A S-on-N substitution in SrBe2N2 in I4/mcm (growth conditions giving the lowest defect formation energy) was studied in r2SCAN with HSE06 band edges, where its ΔEf(q = +1) with the Fermi energy at the VBM equals 0.97 eV and its ΔEf(q = 0) with the Fermi energy at the VBM equals 3.99 eV.
A Cd-on-Ga substitution neighboring a Mg-on-Ga substitution in wurtzite gallium(III) nitride was studied in r²SCAN, where its lowest total energy found for defects 4.5 Å apart minus that of the nearest pair in the -2 charge state equals -0.21 eV.
The (110) facet of C15 HfCo2 (terminated by a half-occupied layer of Co, with HfCo beneath) was studied in r²SCAN, where its surface energy averaged over both terminations equals 2.63 J m⁻² and its mean direction-averaged surface stress (tensile positive) equals 1.2 N/m.
Within r2SCAN with HSE06 band edges, a Nb-on-Mo substitution in Pr2MoB2O9 in P-1 is found to have a number of unpaired electrons in the +2 charge state of 1, a number of unpaired electrons in the +1 charge state of 0.00 and a number of unpaired electrons in the -1 charge state of 0.00.
Within HSE, Ta on Y's site in Y3TaO7 in C2221 (site 8c at 0.23 0.27 0.26) (remark: further charges may be stable) is found to have a (2+/0) transition level above the valence band of 3.91 eV, a (2+/0) transition level below the conduction band of 1.24 eV, a (0/2−) transition level above the valence band of 4.32 eV, a (0/2−) transition level below the conduction band of 0.83 eV, a (2−/3−) triple acceptor level above the valence band of 4.33 eV and a (2−/3−) triple acceptor level below the conduction band of 0.82 eV.
Within r2SCAN with HSE06 band edges, Sr on Ag's site in Ag2Mo2O7 in P-1 (site 2i at 0.23 0.73 0.54) (remark: further charges may be stable) is found to have an E_ZPL (hole capture, initial charge 0) of 2.52 eV, a relaxation energy for hole capture in charge state 0 of 0.57 eV, a mean phonon energy of the q → q + 1 hole-capture transition with q = 0 of 73 meV, a classical barrier for nonradiative hole capture in charge state 0 of 1.68 eV, a photoluminescence peak energy for radiative recombination of a valence-band hole with the defect in charge state 0 of 1.95 eV and a luminescence band width at 300 K for capture of a hole by the defect with charge 0 of 0.51 eV.
Within HSE, the (0001) facet of HgAs2 in P-3m1 (Hg-terminated, with As beneath, from the bulk band edges) is found to have an IP of 4.7 eV.
The (10-10) facet of ZnNiPdF6 in P-31c (terminated by ZnF2 (out of ZnNiF4), with NiF2 (out of ZnNiF4) and Pd2F4 beneath, from the bulk band edges) was studied in r2SCAN+U, where its IP equals 6.5 eV.
Within r2SCAN+rVV10, a random alloy of Sn0.121Zr0.879Se2 in P-3m1 is found to have a mean Sn–Se NN distance of 2.71 Å and a mean Zr–Se NN distance of 2.69 Å.
Within HSE, the (010) facet of Ba4PdTaO8 in Cmmm (terminated by 2 O, with 2 Ba beneath, from the bulk band edges) is found to have an IP of 3.5 eV.
Within r2SCAN+rVV10 with HSE06 band edges, antisite Mo on the Te sublattice in MgMoTeO6 (magnesium tellurite molybdate) in P21212 (remark: further charges may be stable) is found to have an emission FWHM at 300 K for electron capture in charge state +2 of 0.67 eV.
Within r²SCAN, the (111) facet of half-Heusler TiPtSn (Ti-terminated, with Pt beneath, from the bulk band edges) is found to have an electron affinity χ of 3.0 eV.
A N-on-S substitution in GaS (gallium monosulfide) in P-6m2 (2i, frac. coords. 2/3 1/3 0.15) was studied in r2SCAN+rVV10 with HSE06 band edges, where its number of unpaired electrons in the 0 charge state equals 1 and its number of unpaired electrons in the -1 charge state equals 0.00.
The (001) facet of B4C (tetraboron carbide) in Cm (terminated by 2 B, with 2 B, 2 B and B beneath) was studied in r²SCAN, where its E_vac − EF equals 5.7 eV.
Li2(N2H4)(BH4)2 in P212121 was studied in HSE, where its calculated monolayer band gap equals 6.72 eV.
Within r2SCAN+U+rVV10, the (100) surface of NH4CoPO4·H2O in Pmn21 (ending in O over 2 H) is found to have a calculated surface band gap of 3.43 eV.
Within r2SCAN+rVV10, the (001) facet of GeS (germanium(II) sulfide) in Pmma (S-terminated, with Ge beneath) is found to have a cleavage energy per unit area of 10.0 meV Å⁻² and an isotropic surface stress f (tensile positive) of 0.0 N/m.
Within r2SCAN+U, the (010) facet of Mg2NiO3 in Immm (Mg2NiO3-terminated, with Mg2NiO3 beneath, from the bulk band edges) is found to have an IP of 5.1 eV.
Within r²SCAN, a dilute Cu solute in EuCdPb in P63mc (remark: it replaces Cd) is found to have a ΔH_sol at saturation of 0.20 eV and a solute-induced volume change of -14.2 Å³ per solute atom.
Within r2SCAN+rVV10 with HSE06 band edges, interstitial Ge in Tl2GeSe3 in P-1 (in the growth that favours it most) (remark: further charges may be stable) is found to have an energy of defect formation with the Fermi level at the gap centre of 1.46 eV.
Within r2SCAN with HSE06 band edges, a Cu monovacancy in Cu2InAlS4 in I-42m (growth conditions giving the lowest defect formation energy) is found to have a ΔEf(q = 0) with the Fermi energy at the VBM of 0.79 eV and a ΔEf(q = -1) with the Fermi energy at the VBM of 0.93 eV.
Within r²SCAN, the (001) facet of TiCuGe in Pnma (terminated by a half-occupied layer of Cu, with Ge beneath) is found to have an E_vac − EF of 4.4 eV.
Within r2SCAN with HSE06 band edges, a Mg-on-Y substitution in YWN3 in P21/m (host decomposition products as atomic reservoirs) is found to have a ΔEf(q = +3) with the Fermi energy at the VBM of 1.88 eV, a ΔEf(q = +2) with the Fermi energy at the VBM of 2.79 eV, a ΔEf(q = +1) with the Fermi energy at the VBM of 3.89 eV and a ΔEf(q = -1) with the Fermi energy at the VBM of 4.24 eV.
Within r2SCAN with HSE06 band edges, a N-on-S substitution in La3CuSiS7 in P63 (6c site (0.12, 0.59, 0.28), most favorable growth conditions for this defect) is found to have an energy of defect formation with the Fermi level at the gap centre of 2.13 eV.